First-principles data

Task: estimate the HSE06 on r²SCAN+rVV10 geometries result for monolayer SnS2 on a polar monolayer of CuGaP2Se6 (√3×√3 on 1×1 cells, rotated by 30°, the polar layer strained to fit, as the polar layer's dipole switches from away from SnS2 to toward it) (remark: not checked against measurements).
Answer: VBO change (SnS2 edge minus polar-layer edge) -0.279 eV, ΔCBO (SnS2 CBM − polar-layer CBM) -0.244 eV and change in the average electrostatic potential at the SnS2 atoms relative to that at the polar-layer atoms 0.305 V